{"formula": "VCrIrSi", "sg": "F-43m", "xc": "r2SCAN", "interband ε2 (3 eV)": 18, "interband ε2 (5 eV)": 11}
{"formula": "NbON", "sg": "P1", "xc": "r2SCAN", "energy of formation [eV per atom]": -1.96}
{"formula": "NbTeI3", "sg": "P2/c", "xc": "r²SCAN+rVV10", "energy of formation [eV per atom]": -0.55}
{"formula": "ScTiSi", "sg": "P-62m", "xc": "r2SCAN", "volume [Å³ per atom]": 18.0}
{"formula": "Ba2EuV2O8", "sg": "R-3m", "xc": "r2SCAN", "mean Bader basin volume (Ba) [Å³]": 22.1, "mean Bader basin volume (Eu) [Å³]": 19.1, "mean Bader basin volume (V) [Å³]": 7.4, "mean Bader basin volume (O) [Å³]": 15.1}
{"formula": "Hf4PdAl", "sg": "I422", "xc": "r2SCAN", "interband ε2 (0.5 eV)": 99, "interband ε2 (0.75 eV)": 83, "interband ε2 (1 eV)": 52, "interband ε2 (1.25 eV)": 36, "interband ε2 (1.5 eV)": 30, "interband ε2 (2 eV)": 17}
{"formula": "BiMgZnO4", "sg": "Imma", "xc": "r2SCAN", "electrons per atom (filled shells, O 2p)": 5.2, "band centre from the valence band top (filled shells, O 2p) [eV]": -3.89}
{"formula": "MAB phase Mn2AlB2", "xc": "r2SCAN", "log moment slope with log volume": 2.31, "hydrostatic bulk modulus [GPa]": 130}